* TaWSi2 (Amm2): DFT-LDA density of states within about 0.2 eV of the Fermi energy 0.564 states/eV per atom, mean Fermi speed 3.555 10⁵ m/s
* HgAlPSe (R3m): r²SCAN (remark: doubtful: two programs disagree under PBEsol) c-axis lattice thermal conductivity at 300 K 2.164 W/(m K), κ_l,avg (300 K, no isotope scattering) 3.379 W/(m K)